DFT results

formula & symmetry & system & method & result \\
\hline
monoclinic bismuth vanadium oxide Bi$_4$V$_2$O$_{11}$ & P2$_1$/c & substitutional W on the vanadium site (W$_{V}$) & the study of a defect (r2SCAN, against HSE06's band edges) & defect's formation energy in mid-gap, under the growth that favours it -0.01 eV \\
monoclinic manganese aluminum tungsten oxide MnAl$_{15}$W$_8$O$_{48}$ & C2 & - & HSE06 & volume 9.3 Å³/atom \\
monoclinic lanthanum gold germanide La$_3$Au$_7$Ge$_4$ & C2/m & - & r²SCAN & net moment 0.00 μB/atom \\
monoclinic copper tantalum telluride CuTa$_2$Te$_4$ & P2$_1$/m & - & r2SCAN+rVV10 & surface energy of the lowest termination of the easiest face 0.47 J/m²; work function of the lowest termination of the easiest face 4.92 eV \\